First-principles data

compound  space group  case  functional  remark  result  lab value
SrGa3Ge (strontium gallium germanide)  I4mm, tetragonal  -  r²SCAN  -  ΔHf -0.4 eV atom⁻¹  -
gadolinium orthoaluminate perovskite  -  -  HSE06  without scattering by spins  lattice thermal conductivity κa at 300 K (Boltzmann transport, HSE06 hybrid functional) 8.58 W/(m K); κ_lat along the b axis at 300 K from the phonon Boltzmann equation in HSE06 10.30 W/(m K); lattice thermal conductivity along the c axis at 300 K (BTE, HSE06) 10.97 W/(m K); isotopically pure mean κL at 300 K (HSE06, BTE) 10.03 W/(m K); largest eigenvalue of the κl tensor at 300 K (HSE06 + BTE) 10.97 W/(m K)  -
gadolinium oxytelluride (Gd2O2Te)  I4/mmm, tetragonal  -  Boltzmann equation in r2SCAN  without scattering by spins  ratio of maximum to minimum directional lattice thermal conductivity at 300 K from the Boltzmann transport equation with the r2SCAN functional 3.42; smallest eigenvalue of the κL tensor at 300 K (r2SCAN-BTE) 1.94 W/(m K); directionally averaged lattice contribution to the thermal conductivity at 300 K (DFT, r2SCAN) 5.07 W/(m K)  -
CaAlGe2 (calcium aluminum germanide)  P-3m1, trigonal  -  r²SCAN  -  magnetic moment per atom 0.0 μ_B/atom  -
gray arsenic  -  -  r2SCAN+rVV10  -  bulk modulus B0 43 GPa  bulk modulus 59 GPa
aluminium arsenide (AlAs)  -  (110) surface  GGA-PBEsol  -  valence band maximum below the vacuum level 5.4 eV  AlAs (F-43m): ionisation energy 6 eV
spinel magnesium thioaluminate  -  -  Boltzmann equation in r2SCAN  -  fractional contribution of intermode tunnelling to κph at T = 300 K from the phonon Boltzmann equation in r2SCAN 6.00 %; ratio of maximum to minimum directional lattice thermal conductivity at 300 K from the Boltzmann transport equation with the r2SCAN functional 1.00; smallest eigenvalue of the κL tensor at 300 K (r2SCAN-BTE) 10.59 W/(m K); r2SCAN BTE mode-averaged phonon linewidth normalized by frequency at 300 K 1.40 %; directionally averaged lattice contribution to the thermal conductivity at 300 K (DFT, r2SCAN) 10.6 W/(m K)  -
Na2Tl3Bi  C2/m  -  r2SCAN+rVV10  -  rigidity modulus 12 GPa; Young's modulus E 31 GPa  -
Ag3SbS4  Pmn21  -  r²SCAN  -  ΔHf -0.2 eV atom⁻¹  -
Cu3MgV4O14 (copper magnesium vanadium oxide)  P1, triclinic  -  r2SCAN+U+rVV10, at 300 K with vibrations  -  V(300 K) from r2SCAN+U including phonons 13.13 Å³/atom  -
Sc-Ni-Sn compound ScNiSn  P-62m, hexagonal  -  r2SCAN, with independent particles  -  optical constant k of the film at 365 nm 2.99; optical constant n of the film at a wavelength of 365 nm 2.72  -
PbSnTe2  R-3m  -  r²SCAN  -  crystallographic density Dx 7.17 g/cc; decomposition energy (negative if stable) 6 meV atom⁻¹; E_coh 3.03 eV atom⁻¹  -
Sc9Al3O2  P-3m1  -  r2SCAN, with independent particles  -  optical constant k of the film at 365 nm 2.02; optical constant n of the film at a wavelength of 365 nm 1.89  -
Sr3P2  I-42d  -  phonons at Γ and the response to a field (r2SCAN)  -  εs (AMSET input) 18.1; effective phonon energy for polar optical scattering 28 meV  -
LiGe2N3  Cmc21, orthorhombic  -  HSE06  -  lattice thermal conductivity κa at 300 K (Boltzmann transport, HSE06 hybrid functional) 37.64 W/(m K); κ_lat along the b axis at 300 K from the phonon Boltzmann equation in HSE06 50.04 W/(m K); lattice thermal conductivity along the c axis at 300 K (BTE, HSE06) 56.73 W/(m K); phonon mean-free-path at a normalised accumulated thermal conductivity of 0.5 at 300 K (Peierls–Boltzmann equation, HSE06) 171.0 nm; isotopically pure mean κL at 300 K (HSE06, BTE) 53.74 W/(m K); relative weight of the four-phonon channel in the scattering of phonons that carry heat, from HSE06-based Boltzmann transport at 300 K 2.5 %  -
Zn3Al2Te6 (zinc aluminum telluride)  C2, monoclinic  -  r2SCAN+rVV10  -  bulk modulus B0 41 GPa  -
GaAlO2  R-3m  -  r2SCAN, with independent particles  -  optical constant k of the film at 193 nm 0.65; optical constant n of the film at a wavelength of 193 nm 1.55  -
SnW2O8 (tin tungsten oxide)  P2/c, monoclinic  -  r²SCAN  -  rigidity modulus 60 GPa; Young's modulus E 153 GPa  -
Co4MnS8  C2/m  -  r²SCAN  -  phonon MFP at 50% of cumulative κL at 300 K from the Boltzmann transport equation with r2SCAN 35.7 nm; 4-phonon to total scattering rate ratio for heat-carrying modes (phonon BTE, r2SCAN, 300 K) 4.1 %  -
Fe3O2(O2)3  R-3  -  r2SCAN+U  -  volume 11 Å³/atom  -
Co2GaGe2 (cobalt gallium germanide)  P-3m1, trigonal  -  r²SCAN  -  rigidity modulus 65 GPa; Young's modulus E 171 GPa  -
PrRh6P4 (praseodymium rhodium phosphide)  P-6, hexagonal  (11-21) surface  r²SCAN  -  surface energy 1.4 J/m2  -
Tb-Rh-Al compound Tb2RhAl3  R-3m, rhombohedral  (21-31) surface  r²SCAN  -  work function φ 3.4 eV  -
CuGePSe  R3m, rhombohedral  -  isotropic Eliashberg theory in r2SCAN  -  superconducting critical temperature Tc from the isotropic Eliashberg equations 0.0 K  -